Simulation summary

Task: estimate the ωB97M-V/SMD//B3LYP-D4 with no outer waters result for [CdCl3(H2O)3]⁻(aq) (distorted octahedral, singlet).
Answer: smallest Cd–Cl Wiberg bond index (WBI) 0.20, maximum Cd–Cl Wiberg bond index 0.21 and Cd–O(water) Wiberg bond order 0.06

Q: What does ωB97M-V/SMD//B3LYP-D4 with no outer waters give for [CdCl2(OH)(H2O)2]⁻(aq) (trigonal bipyramidal, singlet)?
A: The smallest Cd–Cl Wiberg bond index (WBI) is 0.22, the maximum Cd–Cl Wiberg bond index is 0.23, the Cd–hydroxido Wiberg BO is 0.22, the min. Cd–O(aqua) Wiberg bond order (WBO) is 0.05 and the WBI_max(Cd–OH₂) is 0.06.